{"formula": "AgAlTe2", "sg": "I-42d", "case": "Ti substituting for Al, 1 in 8", "xc": "DFT-LDA", "remark": "doubtful", "calculated largest eigenvalue gap in the neighborhood of the Fermi level [eV]": 0.765, "measured": "undoped AgAlTe2 (chalcopyrite, I-42d): band gap 2.27 eV (direct)"}
{"formula": "Mg2CdZnSe4", "sg": "Cm", "case": "neutral Se vacancy (next to 1 Cd, 2 Mg and 1 Zn), 32-atom cell", "xc": "r2SCAN meta-GGA", "calculated largest eigenvalue gap in the neighborhood of the Fermi level [eV]": 1.717, "calculated gap between the highest occupied and lowest unoccupied levels [eV]": 1.717}